Within PBEsol with a finer k-mesh on r2SCAN+rVV10 geometries, an orthorhombic (Pca2_1) Hf₀.₅Zr₀.₅O₂(001) ferroelectric capacitor with Mo(111) electrodes at zero bias (film: 8 cation layers, ordered alloy, single domain, electrodes: BCC Mo strained to film, interfaces: abrupt, polarization reference: cubic fluorite) (remark: the same calculation in r2SCAN+rVV10 missed its lab check; the electrode is strained by up to 6.3%; an electrode reconstructed; includes any change in the interface's bonding) is found to have a switching-induced shift of the electron injection barrier (P away from minus toward the electrode) of -0.70 eV.
Within PBEsol on r2SCAN+rVV10 geometries, a ferroelectric Pca2_1 Hf₀.₅Zr₀.₅O₂(001) film sandwiched between Ti-terminated TiN(111) electrodes under short-circuit conditions (8 cation planes thick, ordered alloy, rock-salt TiN strained to fit the film, abrupt single-domain model, polarization counted from cubic fluorite, with 1/6 O added for each outermost cation at its top interface, at the top electrode) (remark: the same calculation in r2SCAN+rVV10 missed its lab check; sensitive to spin; includes any change in the interface's bonding) is found to have a switching-induced shift of the electron injection barrier (P away from minus toward the electrode) of -0.09 eV.
a (001)-oriented polar orthorhombic ZrO₂ film (space group Pca2_1) between two short-circuited WSi₂(110) electrodes (8 cation planes thick, tetragonal WSi2 strained to fit the film, abrupt single-domain model, polarization counted from cubic fluorite) was studied in LDA on r2SCAN+rVV10 geometries (remark: the same calculation in r2SCAN+rVV10 missed its lab check; the electrode is strained by up to 7.2%; includes any change in the interface's bonding), where its switching-induced shift of the electron injection barrier (P away from minus toward the electrode) equals -0.62 eV.
a shorted capacitor of wurtzite Al0.75Y0.25N (0001) between Cu(111) electrodes (8 cation planes thick, ordered alloy with zigzag chains of the rarer cation, fcc Cu strained to fit the film, abrupt single-domain model) was studied in RPBE on r2SCAN+rVV10 geometries (remark: the same calculation in r2SCAN+rVV10 missed its lab check; includes any change in the interface's bonding), where its switching-induced shift of the electron injection barrier (P away from minus toward the electrode) equals -0.10 eV.
a short-circuited Ir(001)/KNbO₃(001)/Ir(001) capacitor with a tetragonal P4mm film (17 cation planes thick, ending in NbO2, fcc Ir strained to fit the film, abrupt single-domain model) was studied in TASK on r2SCAN+rVV10 geometries (remark: the same calculation in r2SCAN+rVV10 missed its lab check; sensitive to the k-mesh; carriers spilled into the film in r2SCAN+rVV10, so barriers and fields reflect a pinned band edge, not the interface; includes any change in the interface's bonding), where its switching-induced shift of the electron injection barrier (P away from minus toward the electrode) equals 0.88 eV.
Within PBEsol on r2SCAN+rVV10 geometries, a wurtzite-phase Ga₀.₆₇Sc₀.₃₃N (0001) layer between two grounded Ti (0001) contacts (8 cation monolayers, zigzag-chain minority-cation order, hcp Ti epitaxially strained to the film, single-domain state) (remark: the same calculation in r2SCAN+rVV10 missed its lab check; an electrode reconstructed; an interface reacted; includes any change in the interface's bonding) is found to have a switching-induced shift of the electron injection barrier (P away from minus toward the electrode) of -0.55 eV.
Within LDA on r2SCAN+rVV10 geometries, a ferroelectric Pca2_1 ZrO₂(111) film sandwiched between N-terminated WN(0001) electrodes under short-circuit conditions (thickness 6 cation planes, NiAs-structured WN strained in plane to the ferroelectric, atomically sharp interfaces, monodomain, polarization with respect to the cubic fluorite phase) (remark: the same calculation in r2SCAN+rVV10 missed its lab check; an electrode reconstructed; includes any change in the interface's bonding) is found to have a switching-induced shift of the electron injection barrier (P away from minus toward the electrode) of 0.79 eV.
Within r2SCAN+rVV10, a short-circuited Pt(111)/wurtzite Al₀.₆₇Sc₀.₃₃N(0001)/Pt(111) capacitor (monodomain ferroelectric 8 cation layers thick, fcc Pt strained to be commensurate with it, less abundant cation ordered into zigzag chains, sharp interfaces) (remark: this method missed its lab check; includes any change in the interface's bonding) is found to have a switching-induced shift of the electron injection barrier (P away from minus toward the electrode) of -0.35 eV, a ferroelectric modulation of the electron barrier height after scaling to a thick film (polarisation away from minus towards the electrode) of -0.34 eV and a λ_eff of -0.014 Å.
Within r2SCAN+rVV10, a shorted capacitor of polar (Pca21) ZrO2 (001) between N-ended VN(111) electrodes (8 cation planes thick, rock-salt VN strained to fit the film, abrupt single-domain model, polarization counted from cubic fluorite) (remark: this method missed its lab check; the electrode is strained by up to 5.0%; an electrode reconstructed; includes any change in the interface's bonding) is found to have a switching-induced shift of the electron injection barrier (P away from minus toward the electrode) of -0.49 eV, a ferroelectric modulation of the electron barrier height after scaling to a thick film (polarisation away from minus towards the electrode) of -0.41 eV and a λ_eff of -0.034 Å.
Within LDA on r2SCAN+rVV10 geometries, an orthorhombic (Pca2_1) Hf₀.₅Zr₀.₅O₂(111) ferroelectric capacitor with Ru(0001) electrodes at zero bias (6 cation planes thick, ordered alloy, hcp Ru strained to fit the film, abrupt single-domain model, polarization counted from cubic fluorite, with 1 O removed for each outermost cation at its top interface, at the top electrode) (remark: the same calculation in r2SCAN+rVV10 missed its lab check; includes any change in the interface's bonding) is found to have a switching-induced shift of the electron injection barrier (P away from minus toward the electrode) of 0.10 eV.
a shorted capacitor of polar (Pca21) ZrO2 (001) between CoAl(110) electrodes (8 cation planes thick, CsCl-type CoAl strained to fit the film, abrupt single-domain model, polarization counted from cubic fluorite) was studied in PBEsol on r2SCAN+rVV10 geometries (remark: the same calculation in r2SCAN+rVV10 missed its lab check; the electrode is strained by up to 6.5%; sensitive to spin; includes any change in the interface's bonding), where its switching-induced shift of the electron injection barrier (P away from minus toward the electrode) equals -0.71 eV.
an orthorhombic (Pca2_1) Hf₀.₅Zr₀.₅O₂(001) ferroelectric capacitor with W(110) electrodes at zero bias (8 cation planes thick, ordered alloy, bcc W strained to fit the film, abrupt single-domain model, polarization counted from cubic fluorite, with 1 O added for each outermost cation at its top interface, at the top electrode) was studied in r2SCAN+rVV10 (remark: this method missed its lab check; includes any change in the interface's bonding), where its switching-induced shift of the electron injection barrier (P away from minus toward the electrode) equals 0.71 eV, its ferroelectric modulation of the electron barrier height after scaling to a thick film (polarisation away from minus towards the electrode) equals 0.73 eV and its λ_eff equals 0.059 Å.
Within r2SCAN+rVV10, a (0001) slab of AlN in the wurtzite structure between the SrO faces of shorted SrVO₃(001) electrodes (8 cation planes thick, cubic perovskite SrVO3 strained to fit the film, single domain) (remark: this method missed its lab check; an electrode reconstructed; an interface reacted; sensitive to spin; a band edge is near the Fermi level in r2SCAN+rVV10, so carriers may spill into the film; includes any change in the interface's bonding) is found to have a switching-induced shift of the electron injection barrier (P away from minus toward the electrode) of 4.42 eV, a ferroelectric modulation of the electron barrier height after scaling to a thick film (polarisation away from minus towards the electrode) of 5.51 eV and a λ_eff of 0.180 Å.
a short-circuited Mo(110)/wurtzite Al₀.₆₇Sc₀.₃₃N(0001)/Mo(110) capacitor (8 cation planes thick, ordered alloy with zigzag chains of the rarer cation, bcc Mo strained to fit the film, abrupt single-domain model, with 2/3 N added for each outermost cation at its top interface, at the top electrode) was studied in TASK on r2SCAN+rVV10 geometries (remark: the same calculation in r2SCAN+rVV10 missed its lab check; an electrode reconstructed; includes any change in the interface's bonding), where its switching-induced shift of the electron injection barrier (P away from minus toward the electrode) equals 0.21 eV.
a short-circuited Rh(111)/wurtzite AlN(0001)/Rh(111) capacitor (8 cation layers thick, fcc Rh strained to match the film, abrupt interfaces, single domain) was studied in PBEsol with a finer k-mesh on r2SCAN+rVV10 geometries (remark: the same calculation in r2SCAN+rVV10 missed its lab check; includes any change in the interface's bonding), where its switching-induced shift of the electron injection barrier (P away from minus toward the electrode) equals 0.06 eV.
Within RPBE on r2SCAN+rVV10 geometries, the short-circuited NiSi₂(111)/wz-AlN(0001)/NiSi₂(111) heterostructure with each electrode terminated by its Si plane (ferroelectric thickness 8 cation layers, mismatch strain applied to fluorite-phase NiSi₂, abrupt junctions, one domain) (remark: the same calculation in r2SCAN+rVV10 missed its lab check; the electrode is strained by up to 5.8%; an electrode reconstructed; includes any change in the interface's bonding) is found to have a switching-induced shift of the electron injection barrier (P away from minus toward the electrode) of -0.94 eV.
a shorted capacitor of tetragonal (P4mm) PbTiO3 (001) between Pt(001) electrodes (21 cation planes thick, ending in PbO, fcc Pt strained to fit the film, abrupt single-domain model) was studied in PBEsol with a finer k-mesh on r2SCAN+rVV10 geometries (remark: the same calculation in r2SCAN+rVV10 missed its lab check; includes any change in the interface's bonding), where its switching-induced shift of the electron injection barrier (P away from minus toward the electrode) equals 0.32 eV.
a wurtzite-phase ZnO (0001) layer between two grounded Ru (0001) contacts (8 cation planes thick, hcp Ru strained to fit the film, abrupt single-domain model) was studied in PBEsol on r2SCAN+rVV10 geometries (remark: the same calculation in r2SCAN+rVV10 missed its lab check; carriers spilled into the film in r2SCAN+rVV10, so barriers and fields reflect a pinned band edge, not the interface; includes any change in the interface's bonding), where its switching-induced shift of the electron injection barrier (P away from minus toward the electrode) equals -0.90 eV.
a shorted capacitor of polar (Pca21) Hf0.5Zr0.5O2 (111) between Ni(111) electrodes (6 cation planes thick, ordered alloy, fcc Ni strained to fit the film, abrupt single-domain model, polarization counted from cubic fluorite) was studied in r2SCAN+rVV10 (remark: this method missed its lab check; includes any change in the interface's bonding), where its switching-induced shift of the electron injection barrier (P away from minus toward the electrode) equals -0.10 eV, its ferroelectric modulation of the electron barrier height after scaling to a thick film (polarisation away from minus towards the electrode) equals -0.10 eV and its λ_eff equals -0.014 Å.
Within RPBE on r2SCAN+rVV10 geometries, the short-circuited ZrN(111)/wz-Al₀.₆₇Sc₀.₃₃N(0001)/ZrN(111) heterostructure with each electrode terminated by its N plane (idealized single-domain stack with sharp interfaces, film of 8 cation planes with minority cations ordered in zigzag chains, its in-plane lattice imposed on ZrN (NaCl prototype)) (remark: the same calculation in r2SCAN+rVV10 missed its lab check; an electrode reconstructed; includes any change in the interface's bonding) is found to have a switching-induced shift of the electron injection barrier (P away from minus toward the electrode) of 0.72 eV.
Within RPBE on r2SCAN+rVV10 geometries, a shorted capacitor of polar (Pca21) HfO2 (001) between Si-ended NiSi2(001) electrodes (8 cation planes thick, fluorite-type NiSi2 strained to fit the film, abrupt single-domain model, polarization counted from cubic fluorite) (remark: the same calculation in r2SCAN+rVV10 missed its lab check; the electrode is strained by up to 6.7%; an electrode reconstructed; includes any change in the interface's bonding) is found to have a switching-induced shift of the electron injection barrier (P away from minus toward the electrode) of 0.21 eV.
Within PBEsol with a finer k-mesh on r2SCAN+rVV10 geometries, the short-circuited ZrN(111)/wz-GaN(0001)/ZrN(111) heterostructure with each electrode terminated by its N plane (film: 8 cation layers, single domain, electrodes: cubic (B1) ZrN strained to film, interfaces: abrupt) (remark: the same calculation in r2SCAN+rVV10 missed its lab check; carriers spilled into the film in r2SCAN+rVV10, so barriers and fields reflect a pinned band edge, not the interface; includes any change in the interface's bonding) is found to have a switching-induced shift of the electron injection barrier (P away from minus toward the electrode) of -1.09 eV.
Within r2SCAN+rVV10, a shorted capacitor of wurtzite ZnO (0001) between Si-ended CoSi2(111) electrodes (8 cation planes thick, fluorite-type CoSi2 strained to fit the film, abrupt single-domain model) (remark: this method missed its lab check; an electrode reconstructed; carriers spilled into the film in r2SCAN+rVV10, so barriers and fields reflect a pinned band edge, not the interface; includes any change in the interface's bonding) is found to have a switching-induced shift of the electron injection barrier (P away from minus toward the electrode) of -0.91 eV, a ferroelectric modulation of the electron barrier height after scaling to a thick film (polarisation away from minus towards the electrode) of -0.86 eV and a λ_eff of -0.045 Å.
a P4mm PbTiO₃(001) slab between two RuO₂-terminated SrRuO₃(001) electrodes held at the same potential (17 cation planes thick, ending in PbO, cubic perovskite SrRuO3 strained to fit the film, abrupt single-domain model, with Ba in place of all the outermost cations at its top interface, at the bottom electrode) was studied in PBEsol with a finer k-mesh on r2SCAN+rVV10 geometries (remark: the same calculation in r2SCAN+rVV10 missed its lab check; carriers spilled into the film in r2SCAN+rVV10, so barriers and fields reflect a pinned band edge, not the interface; sensitive to spin; a band edge is near the Fermi level in r2SCAN+rVV10, so carriers may spill into the film; includes any change in the interface's bonding), where its switching-induced shift of the electron injection barrier (P away from minus toward the electrode) equals 0.90 eV.